Calculated properties

crystal, case, method, remark, result
"acetic acid adsorbed on hydroxylated wurtzite ZnO(0001), with 5.6 bridging OH per nm²", "intact molecule, surface coverage 0.92 nm^-2", r2SCAN+rVV10, "the slab has an unscreened polarization field; at best metastable, as a reacted form is lower in r2SCAN+rVV10; a bond of the surface opens", "shortest bond from adsorbate O to surface Zn 1.93 Å; shortest bond from adsorbate C to surface O 1.46 Å; shortest hydrogen bond (O-H···O, from the adsorbate's H to the acceptor) 1.75 Å; largest change in C-O bond length on adsorption 0.135 Å; largest change in O-H bond length on adsorption 0.027 Å; largest change in C-C bond length on adsorption 0.026 Å"
EtOH adsorbed on bare amorphous InGaZnO4, "intact molecule, surface coverage 0.86 nm^-2", r2SCAN+rVV10, "one small patch, and a learned potential made the glass", "shortest bond from adsorbate O to surface Zn 2.01 Å; shortest hydrogen bond (O-H···O, from the adsorbate's H to the acceptor) 1.62 Å; largest change in O-H bond length on adsorption 0.057 Å; largest change in C-O bond length on adsorption 0.022 Å"